binary-encounter-Bethe (BEB) theory on G0W0 levels//ωB97X-D3(BJ) run on gaseous ZrCl3(hfac), name: trichloro(hexafluoroacetylacetonato)zirconium (remark: not checked against measurements) finished: σ_ion (total, electron impact, 100 eV) = 30.8 Å², σ_ion (total, electron impact, 200 eV) = 26.2 Å², σ_ion (total, electron impact, 500 eV) = 16.3 Å², σ_ion (total, electron impact, 1000 eV) = 10.1 Å²